DFT-r2SCAN gives rhombohedral MgPb<sub>2</sub>Sn<sub>2</sub>Se<sub>5</sub> (space group R3m, rhombohedral) a mean atomic volume of 26.9 Å3/atom.

OFR2 predicts that Co2NiAg3 (space group P3m1) (+2% biaxial strain in the (0001) plane) has a net spin moment of 0.70 μB per atom.

rev-vdW-DF2 predicts that monoclinic NbSn<sub>3</sub>S<sub>2</sub>Se<sub>6</sub> (space group P2/m, monoclinic) has a N(E) within ~0.4 eV of E<sub>F</sub> of 0.300 states/eV per atom.

r²SCAN+D3(BJ) gives C32H16O6 (space group P21/c) a computed band-gap energy of 0.90 eV.